Calculated properties

DFT (r2SCAN) run on Ca6Ag2N [P21/c] finished: Ca–N nearest-neighbor distance = 2.41 Å, Ca–Ag nearest-neighbor distance = 3.04 Å
r²SCAN+rVV10 run on NaRhBr4 [C2/m] finished: Rh–Br nearest-neighbor distance = 2.51 Å, Na–Br nearest-neighbor distance = 2.87 Å